DFT results

HfNiRhSn (space group F4̄3m, #216) was studied in r²SCAN, where its colour CIELAB (L*) equals 73, its colour CIELAB (a*) equals 1, its colour CIELAB (b*) equals 0.00 and its colour CIELAB (C*) equals 1.
PdSnS3 (space group C2/m) was studied in r²SCAN+rVV10, where its bulk modulus equals 29 GPa.
Ni₆Cu₅Si (space group Cmmm, #65) was studied in r²SCAN, where its states at the Fermi level per eV per atom of its element (Ni 3d) equals 0.35, its states at the Fermi level per eV per atom of its element (Cu 3d) equals 0.11 and its states at the Fermi level per eV per atom of its element (Si 3p) equals 0.22.
Within r²SCAN, LaCu₂In₄ (space group Pnma, #62) is found to have a nearest neighbours (Cu–In) of 2.67 Å and a nearest neighbours (La–In) of 3.27 Å.
Within r²SCAN+rVV10, CdSnBi2 (space group I-42d) is found to have an interband ε2 (0.5 eV) of 9.2, an interband ε2 (0.75 eV) of 18, an interband ε2 (1 eV) of 27, an interband ε2 (1.25 eV) of 21, an interband ε2 (1.5 eV) of 15 and an interband ε2 (2 eV) of 12.
The 121Sb Mössbauer spectrum of CrSbO5 (space group C2/c) was studied in r²SCAN, where its isomer shift against InSb (Sb) equals 7.76 mm/s, its quadrupole coupling (Sb) equals 5.96 mm/s, its field gradient Vzz (Sb) equals -13.6 ×10²¹ V/m² and its field gradient's asymmetry (Sb) equals 0.39.
Within r²SCAN, MgRu₂Ga₂ (space group P4/mbm, #127) is found to have a nearest neighbours (Ru–Ga) of 2.52 Å and a nearest neighbours (Mg–Ga) of 2.69 Å.
Within r²SCAN+rVV10, AgIBr5 (space group P-1) is found to have a mean Bader basin volume (Ag) of 18.4 Å³, a mean Bader basin volume (I) of 28.7 Å³ and a mean Bader basin volume (Br) of 35.7 Å³.
Within r²SCAN, HfZr₂Pd₅ (space group Pbam, #55) is found to have a states at the Fermi level per eV per atom of its element (Hf 5d) of 0.69, a states at the Fermi level per eV per atom of its element (Zr 4d) of 1.04 and a states at the Fermi level per eV per atom of its element (Pd 4d) of 0.20.
Within r²SCAN, YCuAgSi2 (space group I-4m2) is found to have an absorption of a small sphere in water (400 to 700 nm) of 15 μm²/μm³ and an absorption of a small sphere in water (700 to 1350 nm) of 6.4 μm²/μm³.
Within r²SCAN, AuSn₂As (space group R3̄m, #166) is found to have a nearest neighbours (Au–Sn) of 2.86 Å and a nearest neighbours (Sn–As) of 2.86 Å.
Within r²SCAN, ScFeRh₂ (space group P4/mmm, #123) is found to have a reflectance (450 nm) of 54 %, a reflectance (550 nm) of 52 %, a reflectance (633 nm) of 59 % and a reflectance (650 nm) of 59 %.